{"formula": "monoclinic LuClI2", "sg": "P21/m, no. 11", "xc": "rVV10", "atomic volume [Å³ per atom]": 34.1}
{"formula": "trigonal AuAl3P4", "sg": "P3m1, no. 156", "xc": "PBEsol", "atomic volume [Å³ per atom]": 20.5}
{"formula": "HfZrS2Se2", "sg": "P2/m", "xc": "r2SCAN+D3(BJ)", "atomic volume [Å³ per atom]": 24.0}
{"formula": "monoclinic GaAlS3", "sg": "Cc, no. 9", "case": "+1.5% [001] uniaxial strain", "xc": "PBEsol", "atomic volume [Å³ per atom]": 21.5}
{"formula": "MgCd2Hg2Se5", "sg": "R3m", "xc": "PBEsol", "atomic volume [Å³ per atom]": 28.0}
{"formula": "LaCu2Ge2", "sg": "I4/mmm", "xc": "r²SCAN", "atomic volume [Å³ per atom]": 18.1}
{"formula": "CsClF6", "sg": "R-3", "xc": "r²SCAN", "atomic volume [Å³ per atom]": 17.2}
{"formula": "Nb6InSn", "sg": "Pm-3", "case": "+2% uniaxial strain along [001]", "xc": "r2SCAN+rVV10", "atomic volume [Å³ per atom]": 18.6}